Computed values

crystal, space group, functional, remark, result
PbZr3C2Ge2, Cmm2, PET-MAD-S 1.6 (machine-learned potential), without LO-TO splitting, ω_max(Γ) 763 cm^-1
SrPbNd4O8, Amm2, HSE, -, computed band-gap energy 3.97 eV